Crystal	Space group	Functional	dE_g/dP [meV/GPa]	Calculated band gap volume deformation potential [eV]	Calculated volume deformation potential of the minimum direct band gap [eV]	Incompressibility K [GPa]
LaTeCl	P4/nmm	r²SCAN+rVV10	-50.7	3.17	3.17	62.5
cotunnite-type calcium hydride	-	DFT (r2SCAN)	2.0	-0.10	-0.69	48.8